Calculated properties

We ran DFT-r2SCAN on AcSnGe in I41md, No. 109 and found that its bulk modulus is 56 GPa.

We ran DFT-r2SCAN on K8Ba3PbIr4O16 in Fmm2, No. 42 and found that its theoretical bandgap is 0.70 eV.

When Sm2Th2UO10 in R-3m is calculated with DFT-r2SCAN, the mass density is 9.24 g/cm3 and the decomposition energy (negative if stable) is 8 meV atom⁻¹.

We ran the study of a defect (r2SCAN+rVV10, along one configuration coordinate) on the point defect Li_Mg in ordered MgTe0.25Se0.75 in I-42m, No. 121 and found that its room-temperature linewidth of the acceptor emission band is 0.44 eV and its Huang-Rhys factor of the defect is 23.5.